Simulation summary

Calculations on neutral Ta_Nb in rhombohedral N₃Nb₂Ta (#155) (biaxially strained by -1% in the (0001) plane, cell of 24 atoms) with DFT (PBEsol) yield a mean outward shift of the defect site's first shell of neighbours of -0.007 Å and a largest shift of a host atom of 0.008 Å.

With DFT (PBEsol), we obtain for a neutral Cu-on-Ga antisite (site 2 of 2) in CuGa5Se8 (P-42m) (28-atom cell) a mean outward shift of the defect site's first shell of neighbours of -0.047 Å and a largest shift of a host atom of 0.076 Å.